| crystal | symmetry | method | result |
|---|---|---|---|
| ZnMnSiO4 | Cmcm | r2SCAN+U | electrons per atom (filled shells, Zn 3d) 9.9; band centre from the valence band top (filled shells, Zn 3d) -5.81 eV; electrons per atom (filled shells, Mn 3d) 5.2; band centre from the valence band top (filled shells, Mn 3d) -2.26 eV; electrons per atom (filled shells, Si 3p) 0.9; band centre from the valence band top (filled shells, Si 3p) -5.67 eV |
| BaAu2Ga5 | Immm | DFT (r2SCAN) | electrons per atom (filled shells, Ba 5p) 5.9; band centre from the Fermi level (filled shells, Ba 5p) -13.78 eV; electrons per atom (filled shells, Au 5d) 9.5; band centre from the Fermi level (filled shells, Au 5d) -5.48 eV; electrons per atom (filled shells, Ga 4s) 1.3; band centre from the Fermi level (filled shells, Ga 4s) -6.16 eV |